Crystal	Space group	System	Theory	Remark	Result
β-(In0.125Ga0.875)2O3/β-(Al0.75Ga0.25)2O3 heterostructure on β-Al0.5Ga1.5O3(010)	-	-	a dielectric-dependent hybrid+SOC	-	electron barrier from the first layer into the second 1.77 eV; calculated first layer's gap 4.89 eV; calculated second layer's gap 6.78 eV
ScAlN2 (100) [wurtzite (11-20)] grown on InSb (110)	-	-	r²SCAN+rVV10 with HSE06 band edges	-	valence offset (film less substrate) -1.63 eV; conduction offset (film less substrate) 2.49 eV
BaS (100) grown on ScAuSn (100)	-	-	r²SCAN+rVV10 with HSE06 band edges	-	valence offset (film less substrate) -3.28 eV; conduction offset (film less substrate) -0.375 eV
Al0.25Ga0.75N/In0.1875Ga0.8125N on ZnO(10−10)	-	-	HSE06+SOC	this method failed a lab check: barrier for holes	hole barrier from the first layer into the second -0.319 eV
HfSeS/PtSeS vdW heterojunction	-	-	r²SCAN+rVV10 with HSE06 band edges	this method failed a lab check: barrier for holes	hole barrier from the lower sheet into the upper -0.572 eV
ZnGa2SnP4	No. 111	-	r²SCAN	-	energy of formation -0.4 eV/atom
BaO (100) grown on rhombohedral BaTiO3 (11-20)	-	-	r²SCAN+rVV10 with HSE06 band edges	-	valence offset (film less substrate) 1.75 eV; conduction offset (film less substrate) 1.31 eV
TiVWB6	No. 187	-	r²SCAN	-	bulk modulus 288 GPa
YP (100)/SnF4 (001)	-	-	r²SCAN+rVV10 with HSE06 band edges	this method failed a lab check: a barrier's change between two metals on one substrate	electron barrier 0.0276 eV; hole barrier 5.52 eV
SrTe (100) grown on BaMg2Sb2 (10-11)	-	-	r²SCAN+rVV10 with HSE06 band edges	-	valence offset (film less substrate) -0.938 eV; conduction offset (film less substrate) 0.0933 eV
W5O12	No. 4	-	r²SCAN	-	energy of formation -2.1 eV/atom
Rh2P (100) deposited on NaCl (100)	-	-	r²SCAN+rVV10	-	shortest distance across 2.81 Å; interface dipole 2.04 eV
Mg (0001) deposited on Cr (111)	-	-	r²SCAN+rVV10	-	work of separation 2.34 J/m²; shortest distance across 2.60 Å; contact potential 0.115 eV
HfRu2PdIn2	P4/mmm	partner: GaN(10-10), face: (1 0 1)	r²SCAN	-	work of adhesion to GaN(10−10) by r2SCAN 2.32 J/m²; wetting ratio with GaN(10−10) by r2SCAN 0.54
RuO2 (100) deposited on Nb3Au (100), lattice match 2	-	-	r²SCAN+rVV10	-	work of separation 5.40 J/m²; shortest distance across 1.98 Å; contact potential 1.92 eV
R3c LiTaO3(11-20) on I4/mmm Sr4P2O(101)	-	-	r²SCAN+rVV10	-	work of separation 1.34 J/m²; shortest distance across 2.36 Å; interface dipole 1.59 eV